[HSE06 on r2SCAN geometries] low-density non-crystalline InGaZnO4 (mass density 4.75 g/cm³), O atom (bonded to 2 In and 2 Zn at 2.01 to 2.18 Å), defect-free, melt-quenched sample 8 (remark: such values missed their lab check; a learned potential made the glass): NQCC C_Q for ¹⁷O = 2.47 MHz